Computed values

With DFT-PBEsol, we obtain for the NbTiZrN$_{3}$(11$\bar{2}$0) surface (P3m1, trigonal) (film 9.3 angstroms in thickness) a density of states within about 0.2 eV of the Fermi level of 0.448 states/eV per atom.
Calculations on the Nb$_{3}$CN$_{2}$(100) surface (C2/m, monoclinic) (film 14.1 angstroms in thickness) with DFT (LDA) yield a work function of 3.9 eV.